First-principles data

- RbCoO2 (I-42d, no. 122): r²SCAN+rVV10 formation energy per atom -1.5 eV atom⁻¹
- γ-CsPbI3: r²SCAN+rVV10 mass of iodine liberated in step 1 relative to initial sample mass 35.2 %
- Tl2HgSe4 (I-4): r²SCAN+rVV10 bulk modulus B0 31 GPa
- YNbO4 (I41/amd): r2SCAN formation energy per atom -3.3 eV atom⁻¹
- Rb2La2TiS6 (P-31m, no. 162): r²SCAN+rVV10 mass density 3.55 g/cc, cohesive energy 4.92 eV atom⁻¹
- KNa2AuO2 (Pnnm, no. 58): HSE06 calculated minimum direct band gap 3.71 eV
- Pt2SnSi (Pmn2_1, no. 31): the RPA on formation and cohesion (on PBEsol's orbitals) (remark: from white Sn) E_f (RPA) -0.61 eV atom⁻¹
- CaSiN2 (I-42d): HSE06 calculated minimum direct band gap 5.64 eV [experimental value: CaSiN2 (orthorhombic, Pbca): optical gap 4.16 eV (approximate value, diffuse reflection spectrum)]
- Li3Ni2Mn3O8 (R-3m): r²SCAN+rVV10 calculated energy band gap 0.1 eV
- BaMgTi2O6 (P-31m, no. 162): r2SCAN cell volume per atom 14 Å3/atom
- Tl2BaCa(PO4)2 (P-3m1, no. 164): HSE06 net magnetization 0.0 μB/atom
- LuYAg2Se4 (R-3m, no. 166): r²SCAN+rVV10 net magnetization 0.0 μB/atom